Relaxed structures from a DFT study of N on O's site near the interface of amorphous Al2O3 on amorphous InGa3Zn2O8

They can include metastable forms and reference structures, such as a clean host or a free molecule. Learned potentials proposed many of the starting structures, and made any amorphous part.

A periodic cell (Al52Ga30In10NO157Zn20, charge +3), relaxed in r2SCAN:
270
Lattice="11 0 0 0 11 0 0 0 25.3497" pbc="T T T"
O 7.862 9.39 0.22
Ga 8.336 3.903 0.26
O 0.293 9.934 0.292
In 2.524 3.926 0.43
Zn 7.489 0.32 0.622
Zn 3.624 0.7 0.69
O 5.603 7.21 0.678
Ga 5.547 5.255 0.941
Ga 9.592 9.125 0.914
Ga 3.461 7.366 0.987
O 8.961 5.481 1.099
O 5.827 3.222 1.205
O 3.693 5.489 1.164
In 10.995 6.221 1.224
O 1.536 7.751 1.192
O 8.999 2.841 1.634
O 3.018 2.32 1.675
Zn 10.939 2.905 1.703
O 3.305 10.123 1.728
O 0.397 1.028 1.782
Zn 1.459 9.711 1.902
O 8.995 10.578 2.119
O 6.261 0.367 2.154
O 0.801 4.501 2.312
O 9.871 7.811 2.308
Ga 6.037 2.105 2.608
Zn 8.31 6.421 2.705
O 6.031 5.524 2.776
O 3.964 7.843 2.767
Ga 10.296 0.403 3.134
O 7.272 8.01 3.085
Zn 8.674 3.693 3.28
Ga 5.643 7.291 3.324
Ga 2.813 2.023 3.443
Ga 3.884 9.897 3.438
In 7.295 10.028 3.404
O 0.376 9.851 3.593
Zn 4.767 4.586 3.843
O 4.644 2.557 3.855
O 0.957 6.751 3.88
Ga 10.709 8.093 3.938
O 7.263 2.457 3.957
O 2.892 0.367 4.14
Ga 1.268 4.853 4.054
O 10.016 1.856 4.296
O 8.744 5.277 4.27
Zn 2.809 7.163 4.266
O 5.444 9.818 4.406
O 1.746 2.966 4.575
O 3.121 5.234 4.663
O 8.607 10.7 4.917
O 2.97 8.921 5.026
Zn 1.615 10.343 5.085
Ga 8.324 1.544 5.206
O 5.208 7.24 5.157
Ga 5.494 2.479 5.539
O 5.902 4.288 5.583
O 10.078 8.039 5.644
Zn 10.725 2.955 5.813
O 0.538 4.739 5.81
Ga 4.64 8.871 5.937
In 7.819 5.031 6.144
O 6.688 1.243 6.206
Zn 4.826 5.854 6.372
O 8.777 2.928 6.482
In 2.474 3.899 6.463
Zn 10.745 6.345 6.566
In 9.078 9.582 6.629
O 4.051 2.452 6.732
O 0.622 10.354 6.691
O 4.526 10.459 6.997
O 7.077 9.176 7.239
Ga 6.3 10.833 7.367
O 0.975 2.555 7.48
O 9.175 5.775 7.475
Zn 1.58 0.693 7.63
O 6.333 5.949 7.642
O 1.266 7.071 7.564
O 3.645 5.1 7.742
O 4.242 8.043 7.732
Ga 0.859 8.805 7.743
O 8.826 0.306 7.986
Ga 4.402 1.918 8.449
In 7.959 2.224 8.373
O 10.093 8.965 8.448
Zn 2.927 6.773 8.584
O 6.065 1.145 8.733
In 6.188 7.788 8.737
Ga 3.86 9.759 8.653
O 3.088 0.746 8.881
Ga 5.41 4.802 8.922
O 2.055 9.44 8.951
Ga 0.303 2.702 9.201
O 7.078 3.94 9.198
Zn 8.695 5.149 9.201
O 9.599 3.211 9.593
O 0.201 0.856 9.679
O 4.379 3.297 9.671
O 5.44 9.619 9.669
Ga 9.571 10.866 9.654
Ga 9.513 7.873 9.804
O 4.927 6.299 9.921
O 7.819 7.198 9.914
O 1.388 3.826 10.217
Zn 1.842 0.023 10.282
O 10.148 6.237 10.297
Zn 6.242 0.166 10.546
O 8.148 0.857 10.508
O 2.388 6.986 10.65
Ga 3.055 3.3 10.929
O 9.782 9.423 10.91
In 0.89 5.648 11.094
O 2.974 9.919 11.317
In 8.916 2.51 11.514
O 2.426 1.732 11.689
Zn 7.802 6.271 11.692
Ga 4.374 6.447 11.664
Ga 2.276 8.398 11.906
O 5.27 1.034 12.027
O 3.492 4.728 12.045
O 8.418 4.448 12.163
O 6.054 6.843 12.399
Zn 3.656 0.178 12.571
O 10.268 1.249 12.61
Ga 9.84 8.952 12.688
O 0.612 8.147 12.809
Ga 1.069 1.315 12.903
O 8.47 7.765 12.917
O 3.575 7.592 12.969
O 0.562 5.428 13.172
Ga 6.119 1.853 13.374
O 7.974 2.027 13.495
Ga 6.724 8.223 13.489
O 6.081 3.682 13.609
O 1.939 10.884 13.61
Zn 4.288 4.297 13.695
O 6.611 10.038 13.742
Al 7.857 4.129 13.81
Al 0.73 6.943 14.127
O 1.052 2.617 14.179
O 9.767 9.98 14.228
Ga 9.2 0.78 14.262
Al 0.185 4.13 14.257
O 9.503 3.977 14.691
O 7.528 5.633 14.761
Al 3.822 7.598 14.799
O 4.282 5.785 14.988
O 5.519 1.368 15.095
O 2.138 6.844 15.117
O 5.863 7.664 15.102
O 10.351 7.194 15.168
O 3.517 9.347 15.153
Al 2.109 10.427 15.308
Al 6.433 10.814 15.295
O 3.442 3.475 15.406
Al 5.938 5.877 15.643
N 10.156 1.773 15.742
Al 8.789 6.489 15.74
Al 10.041 8.951 15.731
Al 1.879 2.684 15.837
O 1.06 4.404 15.782
Al 2.699 5.277 15.837
O 8.038 0.334 15.878
O 2.35 1.021 16.035
O 8.405 8.238 16.102
O 0.701 9.568 16.051
Al 4.899 2.709 16.182
O 10.803 1.076 16.516
Al 9.55 3.533 16.497
O 5.834 4.2 16.465
O 5.815 9.791 16.551
Al 6.745 8.269 16.793
O 8.964 5.169 16.947
Al 4.168 9.335 16.87
O 7.965 2.818 17.015
O 4.112 7.609 17.002
O 6.785 6.417 17.19
Al 7.948 1.113 17.523
Al 7.276 4.455 17.457
O 2.877 10.21 17.535
O 2.74 5.326 17.586
O 4.404 1.968 17.661
O 1.688 2.679 17.726
Al 1.146 9.592 17.845
Al 2.762 1.033 17.953
O 10.316 3.4 18.119
Al 2.987 6.983 18.194
O 1.518 7.921 18.247
O 10.361 9.112 18.298
O 6.559 0.543 18.381
Al 1.414 4.388 18.4
O 9.417 0.796 18.476
Al 0.002 1.795 18.533
O 0.226 5.684 18.54
O 7.01 8.551 18.522
O 1.023 0.255 18.593
Al 9.576 5.04 18.983
Al 7.374 6.853 19.014
Al 10.871 7.416 19.001
O 7.604 4.778 19.14
O 9.121 6.833 19.096
Al 5.224 1.53 19.248
Al 9.56 10.264 19.415
O 4.72 9.329 19.515
Al 6.449 9.979 19.567
O 3.462 0.932 19.657
O 3.568 6.779 19.81
O 2.023 4.286 20.109
O 6.053 6.43 20.114
O 0.588 1.96 20.218
O 6.078 2.856 20.171
O 8.079 10.225 20.285
Al 1.1 0.197 20.498
Al 6.227 4.662 20.57
Al 4.972 7.834 20.584
O 2.175 9.757 20.583
O 5.71 0.41 20.651
O 9.933 4.697 20.685
O 0.303 7.45 20.716
Al 3.877 10.457 20.687
O 10.553 10.392 20.823
Al 3.071 5.519 20.911
Al 1.429 3.042 21.267
O 6.368 8.751 21.336
O 4.491 4.59 21.41
Al 6.694 1.708 21.56
Al 0.184 5.81 21.613
Al 1.817 8.188 21.563
O 8.37 2.385 21.943
O 3.708 8.271 21.856
Al 7.716 9.666 21.931
O 7.294 4.9 22.037
O 1.938 6.288 22.008
Al 8.958 4.225 22.11
O 1.109 0.485 22.281
O 2.805 2.466 22.259
O 0.559 4.014 22.416
O 3.981 10.936 22.505
Al 10.72 10.255 22.63
Al 4.247 3.389 22.684
O 9.193 9.097 22.745
O 7.127 0.166 22.803
O 9.871 5.986 22.826
O 5.73 2.462 22.869
O 0.915 8.89 23.046
Al 2.583 0.853 23.069
O 5.096 6.437 23.343
Al 6.659 5.795 23.434
Al 9.344 7.489 23.547
Al 4.288 7.943 23.468
Al 5.458 10.844 23.517
Al 8.754 1.723 23.557
O 10.079 0.574 23.919
O 9.351 3.606 23.919
O 7.659 7.152 23.998
Al 0.116 3.996 24.085
O 5.508 9.154 24.059
O 4.125 3.511 24.442
O 2.976 8.058 24.63
O 2.179 0.582 24.723
Al 5.773 2.613 24.774
O 6.71 4.621 24.816
Al 1.148 8.434 24.787
O 5.213 0.87 24.931
O 7.596 1.983 24.889
O 0.98 5.212 24.991
O 10.359 7.738 24.983
Al 6.662 8.22 25.041
O 0.607 2.644 25.111
Al 0.483 0.792 25.267

A periodic cell (Al52Ga30In10NO157Zn20, charge +2, net moment 1 μB), relaxed in r2SCAN:
270
Lattice="11 0 0 0 11 0 0 0 25.3497" pbc="T T T"
Ga 8.367 3.898 0.223
O 7.871 9.39 0.225
O 0.291 9.921 0.29
In 2.524 3.917 0.422
Zn 7.538 0.334 0.685
Zn 3.607 0.691 0.665
O 5.62 7.211 0.709
Ga 5.553 5.249 0.946
Ga 9.594 9.111 0.914
Ga 3.449 7.354 0.993
O 8.954 5.469 1.134
O 5.797 3.205 1.206
O 3.696 5.482 1.157
In 10.985 6.206 1.216
O 1.527 7.737 1.192
O 8.985 2.83 1.624
O 2.997 2.305 1.667
Zn 10.928 2.891 1.682
O 3.294 10.124 1.726
O 0.379 1.012 1.768
Zn 1.449 9.706 1.902
O 8.989 10.573 2.129
O 6.262 0.36 2.169
O 0.787 4.488 2.311
O 9.871 7.809 2.314
Ga 6.03 2.1 2.611
Zn 8.31 6.421 2.725
O 6.021 5.514 2.785
O 3.949 7.838 2.768
Ga 10.296 0.4 3.139
O 7.269 8.002 3.113
Zn 8.66 3.702 3.258
Ga 5.633 7.286 3.314
Ga 2.805 2.016 3.44
Ga 3.867 9.89 3.438
In 7.288 10.02 3.429
O 0.373 9.846 3.6
O 4.635 2.55 3.855
Zn 4.76 4.58 3.855
O 0.95 6.742 3.885
Ga 10.705 8.087 3.948
O 7.263 2.458 3.953
O 2.875 0.361 4.139
Ga 1.256 4.841 4.053
O 10.014 1.847 4.304
O 8.735 5.264 4.285
Zn 2.803 7.153 4.278
O 5.428 9.803 4.402
O 1.74 2.958 4.573
O 3.108 5.223 4.66
O 8.611 10.692 4.927
O 2.955 8.917 5.029
Zn 1.606 10.343 5.105
Ga 8.316 1.539 5.207
O 5.181 7.23 5.151
Ga 5.486 2.469 5.541
O 5.894 4.278 5.594
O 10.064 8.028 5.651
Zn 10.709 2.951 5.827
O 0.527 4.73 5.81
Ga 4.627 8.862 5.939
O 6.671 1.215 6.178
In 7.812 5.011 6.161
Zn 4.817 5.853 6.381
O 8.764 2.908 6.496
In 2.463 3.891 6.467
Zn 10.738 6.337 6.578
In 9.09 9.583 6.65
O 4.042 2.448 6.727
O 0.594 10.334 6.7
O 4.528 10.449 6.991
O 7.083 9.169 7.24
Ga 6.301 10.824 7.369
O 0.964 2.555 7.492
O 9.179 5.74 7.484
O 6.324 5.956 7.646
O 1.266 7.065 7.56
Zn 1.518 0.674 7.682
O 3.631 5.101 7.74
O 4.233 8.038 7.74
Ga 0.848 8.791 7.769
O 8.828 0.299 8.001
Ga 4.396 1.913 8.441
In 7.969 2.22 8.411
O 10.089 8.961 8.49
Zn 2.917 6.765 8.613
Ga 3.854 9.761 8.65
O 6.065 1.15 8.721
In 6.184 7.79 8.748
O 3.092 0.731 8.864
Ga 5.407 4.803 8.928
O 2.048 9.446 8.957
Ga 0.3 2.713 9.219
O 7.077 3.95 9.19
Zn 8.699 5.159 9.229
O 9.598 3.211 9.621
O 0.216 0.847 9.655
O 4.373 3.298 9.655
O 5.446 9.633 9.653
Ga 9.577 10.863 9.678
O 4.904 6.296 9.928
O 7.817 7.204 9.925
Ga 9.511 7.891 9.872
O 1.381 3.843 10.226
Zn 1.872 0.034 10.308
O 10.146 6.243 10.318
Zn 6.242 0.176 10.548
O 8.148 0.876 10.502
O 2.348 6.986 10.653
Ga 3.054 3.302 10.92
O 9.775 9.442 10.964
In 0.873 5.643 11.155
O 2.996 9.892 11.327
O 2.426 1.703 11.607
In 8.93 2.504 11.558
Zn 7.807 6.282 11.715
Ga 4.378 6.424 11.688
Ga 2.265 8.387 11.925
O 5.277 1.056 12.015
O 3.491 4.712 12.049
O 8.408 4.456 12.157
O 6.054 6.854 12.393
Zn 3.676 0.177 12.565
O 10.279 1.242 12.618
Ga 9.835 8.993 12.771
Ga 1.079 1.364 12.872
O 8.469 7.781 12.936
O 0.608 8.171 12.852
O 3.549 7.551 12.978
O 0.524 5.46 13.219
Ga 6.132 1.877 13.367
O 7.985 2.047 13.516
Ga 6.712 8.221 13.506
O 6.066 3.706 13.577
O 1.95 10.933 13.579
Zn 4.236 4.245 13.727
O 6.55 10.031 13.723
Al 7.848 4.149 13.812
O 1.189 2.717 14.056
Al 0.704 6.968 14.178
Al 0.186 4.122 14.286
O 9.755 9.992 14.318
Ga 9.229 0.814 14.366
O 9.486 4.05 14.691
O 7.512 5.655 14.761
Al 3.785 7.555 14.812
O 4.26 5.762 14.988
O 5.511 1.381 15.068
O 2.116 6.794 15.148
O 5.829 7.656 15.102
O 3.476 9.321 15.122
O 10.36 7.233 15.256
Al 2.13 10.487 15.265
Al 6.404 10.817 15.275
O 3.391 3.47 15.433
Al 5.915 5.866 15.635
N 10.104 1.88 15.726
Al 8.789 6.492 15.742
O 1.01 4.33 15.848
O 7.987 0.327 15.87
Al 1.791 2.552 15.855
Al 2.669 5.203 15.852
Al 10.039 8.984 15.897
O 2.644 1.01 16.006
O 0.744 9.637 16.032
O 8.364 8.227 16.105
Al 4.861 2.7 16.167
O 0.203 1.413 16.322
O 5.823 4.191 16.434
Al 9.528 3.523 16.51
O 5.793 9.796 16.538
Al 6.709 8.259 16.783
Al 4.149 9.329 16.803
O 8.941 5.175 16.969
O 4.094 7.61 16.991
O 7.939 2.852 17.09
O 6.735 6.409 17.202
Al 7.984 1.129 17.485
Al 7.239 4.469 17.465
O 2.711 5.324 17.597
O 2.942 10.2 17.598
O 4.499 1.989 17.689
O 1.813 2.646 17.782
Al 1.204 9.613 17.795
Al 2.874 1.045 17.942
O 10.405 3.432 18.101
O 10.32 9.116 18.119
Al 2.969 6.979 18.183
O 1.509 7.944 18.232
O 6.614 0.538 18.389
O 9.471 0.798 18.393
Al 0.082 1.779 18.404
Al 1.354 4.357 18.358
O 0.213 5.712 18.526
O 6.983 8.552 18.512
O 1.048 0.227 18.566
Al 9.568 5.066 18.966
Al 7.363 6.859 19.005
Al 10.868 7.428 18.959
O 7.584 4.825 19.147
O 9.113 6.868 19.091
Al 5.287 1.541 19.248
Al 9.579 10.276 19.331
Al 6.481 10.015 19.524
O 4.771 9.357 19.586
O 3.538 0.936 19.663
O 3.563 6.804 19.804
O 1.975 4.304 20.095
O 6.055 6.464 20.139
O 0.593 1.94 20.164
O 6.092 2.907 20.159
O 8.116 10.168 20.25
Al 1.098 0.194 20.455
Al 6.233 4.707 20.575
Al 4.987 7.856 20.617
O 2.198 9.767 20.588
O 5.809 0.453 20.68
O 9.909 4.698 20.669
O 0.32 7.471 20.672
Al 3.883 10.469 20.69
O 10.573 10.341 20.754
Al 3.051 5.517 20.876
Al 1.395 3.037 21.231
O 4.479 4.603 21.404
O 6.373 8.735 21.438
Al 6.695 1.81 21.515
Al 1.831 8.179 21.542
Al 0.176 5.82 21.564
O 3.707 8.255 21.877
Al 7.752 9.641 21.902
O 8.371 2.368 21.973
O 7.297 4.892 22.049
O 1.925 6.282 21.986
Al 8.98 4.219 22.142
O 1.099 0.473 22.248
O 2.785 2.467 22.237
O 0.519 3.992 22.397
O 4.002 10.949 22.495
Al 10.741 10.221 22.58
Al 4.229 3.389 22.669
O 9.22 9.082 22.72
O 9.884 6.036 22.77
O 7.228 0.149 22.867
O 5.725 2.463 22.861
Al 2.573 0.849 23.04
O 0.93 8.876 23.035
Al 6.673 5.786 23.449
O 5.109 6.434 23.389
Al 8.578 1.427 23.485
Al 9.35 7.489 23.538
Al 4.296 7.94 23.483
Al 5.479 10.842 23.514
O 10.059 0.508 23.886
O 9.34 3.748 23.942
O 7.673 7.144 24.019
Al 0.104 3.981 24.074
O 5.502 9.162 24.09
O 4.114 3.5 24.428
O 2.977 8.052 24.64
O 2.163 0.568 24.694
Al 5.769 2.614 24.775
O 6.702 4.605 24.829
Al 1.147 8.423 24.78
O 5.201 0.875 24.916
O 7.6 1.956 24.882
O 0.985 5.19 24.988
O 10.36 7.727 24.981
O 0.581 2.62 25.095
Al 6.667 8.217 25.05
Al 0.462 0.774 25.24

A periodic cell (Al52Ga30In10NO157Zn20, charge +3, net moment 2 μB), relaxed in r2SCAN:
270
Lattice="11 0 0 0 11 0 0 0 25.3497" pbc="T T T"
O 7.867 9.392 0.219
Ga 8.34 3.905 0.266
O 0.299 9.933 0.29
In 2.53 3.924 0.434
Zn 7.49 0.32 0.62
Zn 3.631 0.696 0.688
O 5.607 7.212 0.678
Ga 5.551 5.256 0.943
Ga 9.597 9.124 0.913
Ga 3.465 7.366 0.986
O 8.967 5.481 1.103
O 5.831 3.219 1.205
O 3.697 5.49 1.162
In 0.001 6.221 1.226
O 1.54 7.75 1.19
O 9.002 2.841 1.638
O 3.023 2.315 1.676
Zn 10.943 2.903 1.702
O 3.309 10.121 1.729
O 0.401 1.026 1.781
Zn 1.462 9.708 1.902
O 8.999 10.575 2.122
O 6.266 0.366 2.154
O 0.806 4.498 2.312
O 9.876 7.81 2.309
Ga 6.038 2.103 2.609
Zn 8.314 6.419 2.709
O 6.032 5.523 2.778
O 3.967 7.84 2.768
Ga 10.301 0.401 3.134
O 7.276 8.007 3.087
Zn 8.675 3.687 3.286
Ga 5.646 7.29 3.326
Ga 2.816 2.018 3.445
Ga 3.885 9.893 3.44
In 7.298 10.026 3.404
O 0.379 9.848 3.596
Zn 4.771 4.583 3.848
O 4.645 2.553 3.857
O 0.958 6.747 3.88
Ga 10.71 8.091 3.942
O 7.264 2.45 3.962
O 2.892 0.362 4.143
Ga 1.271 4.849 4.056
O 10.016 1.85 4.3
O 8.743 5.272 4.275
Zn 2.811 7.159 4.266
O 5.448 9.812 4.403
O 1.748 2.962 4.577
O 3.122 5.231 4.664
O 8.604 10.693 4.925
O 2.974 8.915 5.029
Zn 1.618 10.334 5.091
Ga 8.323 1.537 5.212
O 5.214 7.234 5.16
Ga 5.494 2.473 5.543
O 5.9 4.283 5.588
O 10.079 8.033 5.648
Zn 10.724 2.951 5.817
O 0.537 4.734 5.812
Ga 4.648 8.867 5.938
In 7.815 5.027 6.147
O 6.689 1.24 6.216
Zn 4.823 5.852 6.378
O 8.778 2.923 6.487
In 2.472 3.893 6.467
Zn 10.742 6.338 6.572
In 9.074 9.572 6.635
O 4.049 2.446 6.733
O 0.617 10.347 6.695
O 4.537 10.451 6.997
O 7.075 9.162 7.243
Ga 6.31 10.826 7.38
O 0.969 2.548 7.488
O 9.172 5.767 7.48
Zn 1.579 0.69 7.624
O 1.26 7.065 7.571
O 3.639 5.097 7.744
O 6.328 5.941 7.65
O 4.24 8.035 7.735
Ga 0.853 8.799 7.752
O 8.803 0.294 7.999
Ga 4.4 1.909 8.449
In 7.953 2.224 8.375
O 10.087 8.963 8.463
Zn 2.921 6.769 8.594
Ga 3.859 9.752 8.649
O 6.063 1.142 8.742
In 6.183 7.779 8.746
O 3.088 0.728 8.867
Ga 5.401 4.794 8.929
O 2.056 9.427 8.955
Ga 0.292 2.689 9.21
O 7.07 3.935 9.21
Zn 8.687 5.147 9.208
O 9.588 3.2 9.602
O 0.185 0.845 9.695
O 4.365 3.29 9.669
O 5.439 9.616 9.67
Ga 9.559 10.852 9.665
Ga 9.509 7.866 9.819
O 4.915 6.291 9.928
O 7.815 7.187 9.923
O 1.371 3.819 10.224
Zn 1.843 0.011 10.278
O 10.146 6.229 10.305
O 8.143 0.841 10.533
Zn 6.235 0.162 10.555
O 2.378 6.975 10.664
Ga 3.04 3.282 10.926
O 9.771 9.412 10.93
In 0.882 5.636 11.116
O 2.969 9.898 11.326
In 8.905 2.505 11.524
O 2.401 1.688 11.626
Zn 7.789 6.262 11.703
Ga 4.356 6.432 11.672
Ga 2.267 8.385 11.924
O 5.252 1.044 12.023
O 3.474 4.709 12.046
O 8.417 4.442 12.179
O 6.039 6.839 12.401
Zn 3.641 0.179 12.56
O 10.241 1.26 12.673
Ga 9.831 8.933 12.71
O 0.604 8.149 12.833
Ga 1.059 1.323 12.884
O 8.457 7.75 12.935
O 3.553 7.565 12.989
O 0.521 5.442 13.191
Ga 6.084 1.878 13.372
O 7.942 2.032 13.502
Ga 6.706 8.216 13.493
O 6.062 3.704 13.604
O 1.93 10.901 13.611
Zn 4.25 4.289 13.71
O 6.585 10.034 13.736
Al 7.847 4.125 13.823
O 1.192 2.692 14.061
Al 0.708 6.943 14.15
Al 0.196 4.106 14.25
O 9.741 9.965 14.248
Ga 9.092 0.721 14.251
O 9.508 3.972 14.707
O 7.532 5.63 14.774
Al 3.794 7.571 14.823
O 4.268 5.776 15
O 5.496 1.38 15.088
O 2.112 6.801 15.138
O 5.854 7.657 15.109
O 10.353 7.226 15.215
O 3.492 9.32 15.164
Al 2.142 10.463 15.304
Al 6.373 10.809 15.287
O 3.415 3.492 15.433
Al 5.928 5.868 15.642
N 10.122 1.762 15.677
Al 8.781 6.51 15.749
O 7.986 0.32 15.848
Al 1.856 2.605 15.816
O 1.01 4.334 15.818
Al 2.674 5.228 15.848
Al 10.032 8.975 15.794
O 2.591 1.026 16.003
O 8.384 8.249 16.108
O 0.683 9.68 16.056
O 0.154 1.36 16.235
Al 4.87 2.709 16.186
Al 9.55 3.574 16.51
O 5.832 4.192 16.457
O 5.784 9.79 16.556
Al 6.723 8.268 16.788
Al 4.146 9.319 16.884
O 7.982 2.845 17.022
O 8.964 5.196 16.966
O 4.093 7.593 17.002
O 6.769 6.413 17.196
Al 7.974 1.127 17.482
Al 7.262 4.467 17.461
O 2.703 5.315 17.592
O 2.877 10.211 17.563
O 4.449 2.001 17.698
O 1.726 2.64 17.747
Al 1.149 9.617 17.837
Al 2.821 1.047 17.951
O 10.375 3.415 18.1
Al 2.955 6.972 18.186
O 1.499 7.937 18.223
O 10.34 9.122 18.238
O 6.598 0.555 18.372
O 9.466 0.812 18.397
Al 1.364 4.37 18.378
O 0.207 5.705 18.535
O 6.997 8.554 18.514
O 1.019 0.265 18.585
Al 0.029 1.804 18.558
Al 9.559 5.078 18.99
Al 7.361 6.865 19.016
Al 10.863 7.433 18.99
O 7.607 4.792 19.143
O 9.108 6.863 19.113
Al 5.263 1.541 19.255
Al 9.571 10.294 19.377
O 4.728 9.339 19.51
Al 6.461 9.989 19.552
O 3.481 0.939 19.664
O 3.554 6.79 19.799
O 1.996 4.293 20.097
O 6.043 6.432 20.114
O 0.585 1.958 20.238
O 6.103 2.865 20.185
O 8.098 10.238 20.261
Al 1.114 0.194 20.493
O 5.732 0.416 20.645
Al 6.229 4.668 20.577
Al 4.971 7.843 20.575
O 2.187 9.756 20.574
O 9.934 4.701 20.678
O 0.311 7.46 20.702
Al 3.889 10.465 20.68
O 10.563 10.388 20.795
Al 3.063 5.516 20.89
Al 1.43 3.052 21.27
O 6.382 8.757 21.318
O 4.483 4.589 21.399
Al 6.71 1.713 21.568
Al 0.187 5.818 21.602
Al 1.827 8.188 21.554
O 8.385 2.392 21.95
O 3.717 8.269 21.854
Al 7.728 9.675 21.909
O 7.3 4.906 22.041
O 1.939 6.288 21.998
Al 8.967 4.235 22.114
O 1.118 0.471 22.276
O 2.803 2.47 22.262
O 0.551 4.018 22.416
O 3.991 10.941 22.498
Al 10.726 10.251 22.614
Al 4.248 3.393 22.684
O 9.2 9.102 22.731
O 7.134 0.167 22.795
O 9.872 5.994 22.814
O 5.735 2.469 22.87
O 0.919 8.885 23.038
Al 2.588 0.852 23.065
O 5.099 6.431 23.347
Al 6.666 5.796 23.439
Al 9.347 7.496 23.541
Al 4.292 7.938 23.466
Al 5.467 10.841 23.512
Al 8.771 1.732 23.563
O 10.09 0.576 23.914
O 9.357 3.615 23.927
O 7.665 7.156 23.997
Al 0.123 3.997 24.088
O 5.513 9.151 24.054
O 4.129 3.509 24.442
O 2.98 8.057 24.628
O 2.186 0.581 24.719
Al 5.777 2.612 24.773
O 6.716 4.624 24.821
Al 1.151 8.433 24.782
O 5.221 0.867 24.927
O 7.604 1.983 24.888
O 0.987 5.213 24.993
O 10.361 7.74 24.979
Al 6.666 8.222 25.04
O 0.614 2.643 25.112
Al 0.49 0.789 25.265
